Simulation summary

Task: estimate the HSE06+D3(BJ) result for monoclinic In$_{4}$Se$_{3}$S$_{3}$ (No. 8).
Answer: formation energy from the elements -0.71 eV atom⁻¹

Task: estimate the optB88-vdW result for hexagonal Cd$_{2}$Al (No. 189) (in the Ag$_{2}$Al lattice) (remark: doubtful).
Answer: DOS near E$_{F}$ (about ±0.2 eV) 0.434 states/eV per atom

Task: estimate the DFT-r2SCAN result for BaMg2AsBi (P3m1).
Answer: minimum optical phonon frequency ω$_{min}$ at the Γ point (imaginary modes negative) 69.29 cm⁻¹, lattice thermal conductivity at 300 K, averaged over x, y and z 3.436 W/(m K), lattice thermal conductivity κ$_{⊥}$ (normal to c) at 300 K 3.639 W/(m K), lattice thermal conductivity parallel to c (300 K) 3.029 W/(m K) and Tr(κ$_{L}$)/3 at 300 K with zero isotopic mass variance 3.457 W/(m K)

Task: estimate the DFT-PBEsol result for rhombohedral PtFe$_{3}$ (No. 166).
Answer: minimum optical phonon frequency ω$_{min}$ at the Γ point (imaginary modes negative) 83.44 cm⁻¹

Task: estimate the DFT-HSE06 result for Ti3NbCu2Al6 (R3m).
Answer: atomic volume 15.1 Å³/atom

Task: estimate the DFT (LDA) result for rhombohedral CdZn$_{4}$S$_{3}$Se$_{2}$ (No. 160).
Answer: directional harmonic mean hole mass ⟨1/m$_{h}$*⟩⁻¹ 0.312 m_0

Task: estimate the HSE12s result for monoclinic Ca$_{2}$La$_{4}$CoNi$_{3}$ (No. 8) (-2% biaxial strain parallel to (001)).
Answer: theoretical VBM–CBM gap 0.00 eV

Q: What does DFT-HSE06 give for trigonal CsLiGeF$_{6}$ (No. 149) ((0001) plane strained biaxially by +3%, remaining dimensions unchanged)?
A: The theoretical VBM–CBM gap is 8.37 eV.

Task: estimate the r2SCAN+SOC result for tetragonal PtCu$_{2}$Al (No. 123).
Answer: DOS near E$_{F}$ (about ±0.4 eV) 0.345 states/eV per atom

Task: estimate the PET-OMat-S (machine-learned potential) result for trigonal HfZrSnC (No. 164).
Answer: G$_{VRH}$ 81.28 GPa, Hill-averaged Young's modulus 202.3 GPa, stiffness matrix element C11 231.2 GPa, stiffness matrix element C12 81.94 GPa, stiffness matrix element C13 79.57 GPa and stiffness matrix element C33 244.1 GPa

Q: What does DFT (LDA) give for triclinic MoOBr$_{2}$Cl$_{2}$ (No. 1)?
A: The highest phonon frequency at q = 0 for the cell used in the calculation is 935.3 cm⁻¹.

Task: estimate the DFT-HSE06 result for Ca2Co3Cu (R-3m).
Answer: atomic volume 17.8 Å³/atom

Task: estimate the HISS result for NbCuSn (P63/mmc).
Answer: DOS near E$_{F}$ (about ±0.2 eV) 0.685 states/eV per atom

Task: estimate the TASK result for monoclinic Cu$_{2}$B$_{2}$S$_{3}$Se (No. 5) ((001) plane strained biaxially by +2%, remaining dimensions unchanged).
Answer: theoretical minimum direct energy gap 2.245 eV

Task: estimate the SevenNet-0 (machine-learned potential) result for tetragonal KLi$_{2}$AsS$_{4}$ (No. 121).
Answer: minimum optical phonon frequency ω$_{min}$ at the Γ point (imaginary modes negative) 72.20 cm⁻¹

Q: What does HISS give for triclinic Pt$_{2}$Te$_{2}$ClF$_{3}$ (No. 1)?
A: The theoretical VBM–CBM gap is 2.52 eV.

Q: What does DFT-r2SCAN give for Ba2MnTeO6 (Fm-3m) (-0.75% biaxial strain in the (001) plane) (remark: not the ground state)?
A: The minimum optical phonon frequency ω$_{min}$ at the Γ point (imaginary modes negative) is 109.0 cm⁻¹.

Q: What does WC give for Ca2GeSe3 (P-3m1)?
A: The electron effective mass is 0.23 m_0.

Q: What does DFT-HSE06 give for kesterite Ag$_{2}$ZnSiS$_{4}$ (uniaxial [110] strain of -0.8%)?
A: The atomic volume is 21.0 Å³/atom.

Q: What does DFT-HSE06 give for SrLaCu2Sb2 (P-3m1) (remark: doubtful: it includes the strain energy of another functional's geometry)?
A: The formation energy from the elements is -0.90 eV atom⁻¹.

Q: What does MACE-MPA-0 (machine-learned potential) give for tetragonal ZnMnP (No. 129)?
A: The G$_{VRH}$ is 48.43 GPa, the Hill-averaged Young's modulus is 129.8 GPa, the stiffness matrix element C11 is 191.9 GPa, the stiffness matrix element C12 is 89.35 GPa, the stiffness matrix element C13 is 101.9 GPa and the stiffness matrix element C33 is 262.3 GPa.

Q: What does PET-OMat-S (machine-learned potential) give for tetragonal ZrV$_{5}$Au$_{2}$ (No. 115)?
A: The G$_{VRH}$ is 48.73 GPa, the Hill-averaged Young's modulus is 132.2 GPa, the highest phonon frequency at q = 0 for the cell used in the calculation is 295.2 cm⁻¹, the ΔE$_{mix}$ vs. Pm-3n V$_{3}$Au and Pm-3n Zr$_{3}$Au is 71.92 meV/atom, the Poisson's ratio (Voigt–Reuss–Hill average) is 0.357 and the longitudinal sound speed in the polycrystalline material is 4.716 km s⁻¹.

Q: What does WC give for monoclinic OsRuFe$_{2}$P$_{8}$ (No. 12) (uniaxial [001] strain of +2%)?
A: The theoretical VBM–CBM gap is 0.34 eV.

Task: estimate the DFT-r2SCAN result for trigonal NaHf$_{2}$N$_{3}$ (No. 164).
Answer: theoretical minimum direct energy gap 3.110 eV